{"formula": "TmZn2", "sg": "Imma, orthorhombic", "xc": "r2SCAN", "vibrational free energy at 50 K [meV per atom]": 22, "vibrational free energy at 100 K [meV per atom]": 17, "vibrational free energy at 200 K [meV per atom]": -8, "vibrational free energy at 298 K [meV per atom]": -44, "vibrational free energy at 600 K [meV per atom]": -199, "vibrational free energy at 1000 K [meV per atom]": -464}
{"formula": "Bi3Ga5O12", "sg": "Ia-3d, cubic", "xc": "r2SCAN", "static dielectric constant ε0": 53.7}
{"formula": "LaIr3B2", "sg": "P6/mmm", "xc": "PBEsol with spin–orbit coupling", "ħΩ_p [eV]": 4.0, "root mean square electron velocity on the Fermi surface [×10⁶ m/s]": 0.47, "density of states at the Fermi level for both spins [per eV per atom]": 0.37, "Eliashberg coupling constant λ": 0.69, "λtr": 0.78, "phonon energy at 50% of the integrated transport EPC strength λtr [meV]": 8.7}
{"formula": "brownmillerite Sr2In2O5", "sg": "Ima2", "xc": "r2SCAN", "stiffness coefficient c44 [GPa]": 44.4, "stiffness coefficient c55 [GPa]": 44.7, "stiffness coefficient c66 [GPa]": 49.0}
{"formula": "β-CdC2O4", "xc": "r2SCAN", "upper limit of the phonon spectrum [cm^-1]": 1741, "highest zone-center longitudinal optical phonon frequency [cm^-1]": 1741, "average phonon frequency ⟨ω⟩ [cm^-1]": 588, "θD (from mean phonon frequency) [K]": 1128, "largest phonon band gap [cm^-1]": 421, "zero-point vibrational energy (ZPVE) [meV per atom]": 109.4}
{"formula": "Ca3Cu2Zn2P4", "sg": "P-3m1, trigonal", "case": "temperature: 600 K", "xc": "r2SCAN", "κ_lat [W m⁻¹ K⁻¹]": 2.8, "lattice thermal conductivity κl in the absence of isotopic disorder [W m⁻¹ K⁻¹]": 2.9, "lattice thermal conductivity at a grain size of 100 nm [W m⁻¹ K⁻¹]": 2.3, "lattice thermal diffusivity αL [mm²/s]": 1.3, "constant-volume heat capacity [MJ/(m³ K)]": 2.18, "heat-capacity-weighted anharmonic phonon linewidth as a percentage of frequency": 4.1}
{"formula": "K3PdH5", "sg": "P4/mbm, tetragonal", "xc": "r2SCAN", "remark": "without LO-TO splitting", "top zone-centre optical mode [cm^-1]": 1918}
{"formula": "BeCN2", "sg": "I-42d, tetragonal", "case": "temperature: 600 K", "xc": "r2SCAN", "κ_lat [W m⁻¹ K⁻¹]": 9.7, "lattice thermal conductivity κl in the absence of isotopic disorder [W m⁻¹ K⁻¹]": 9.7, "lattice thermal conductivity at a grain size of 100 nm [W m⁻¹ K⁻¹]": 7.8, "lattice thermal diffusivity αL [mm²/s]": 2.8, "constant-volume heat capacity [MJ/(m³ K)]": 3.45, "heat-capacity-weighted anharmonic phonon linewidth as a percentage of frequency": 2.2}
{"formula": "LuGa3", "sg": "Pm-3m, cubic", "xc": "r2SCAN", "TCR at 300 K [% per K]": 0.35, "77 K resistivity [uOhm cm]": 2.3, "ρ_wire (8 nm, 300 K, best of three axes) [uOhm cm]": 24, "electronic mean free path λ at T = 300 K weighted by contribution to the current [nm]": 7.9, "transport relaxation time τtr (Drude model, 300 K) [fs]": 6.9, "electronic part of the thermal conductivity at 300 K derived from the electrical resistivity via the W–F law [W m⁻¹ K⁻¹]": 58}
{"formula": "Ag7ScF12", "sg": "R-3, rhombohedral", "xc": "r2SCAN", "remark": "without LO-TO splitting", "top zone-centre optical mode [cm^-1]": 493}
{"formula": "Cr2(PO4)I", "sg": "P2_1/c, monoclinic", "case": "temperature: 600 K", "xc": "r2SCAN+U", "phonon frequency below which 50% of the heat is carried for a grain size of 100 nm [cm^-1]": 110, "phonon frequency below which 90% of the heat is carried for a grain size of 100 nm [cm^-1]": 337}
{"formula": "BaMo3O10", "sg": "P2_1/c, monoclinic", "xc": "r2SCAN", "remark": "without LO-TO splitting", "top zone-centre optical mode [cm^-1]": 1000}